{"compound": "Hg4S3Se", "space_group": "Cm", "method": "DFT (r2SCAN)", "mean distance from the Hg site to its 4 nearest neighbours [Å]": 2.595}